At the r2SCAN+rVV10 level, C₁₀H₁₂O₄S [P2₁] shows a bulk over shear modulus of 1.83, a longitudinal sound speed of 3.70 km/s, a transverse sound speed of 2.08 km/s, a mean sound speed of 2.31 km/s, a Debye temperature of 327 K and a minimum lattice thermal conductivity of 0.98 W/(m K). According to r²SCAN, PdCaAs₂ [Cmcm] (remark: metallic, and in good metals electrons carry most of the heat) has a bulk over shear modulus of 3.64, a longitudinal sound speed of 3.82 km/s, a transverse sound speed of 1.72 km/s, a mean sound speed of 1.93 km/s, a Debye temperature of 208 K and a minimum lattice thermal conductivity of 0.53 W/(m K). According to r2SCAN+U, beta2-UNa₂F₆ has a bulk over shear modulus of 2.79, a longitudinal sound speed of 3.89 km/s, a transverse sound speed of 1.92 km/s, a mean sound speed of 2.15 km/s, a Debye temperature of 275 K and a minimum lattice thermal conductivity of 0.79 W/(m K). At the r²SCAN level, MoV₂Hf [Immm] (remark: metallic, and in good metals electrons carry most of the heat) shows a bulk over shear modulus of 2.06, a longitudinal sound speed of 4.70 km/s, a transverse sound speed of 2.55 km/s, a mean sound speed of 2.84 km/s, a Debye temperature of 333 K and a minimum lattice thermal conductivity of 0.84 W/(m K).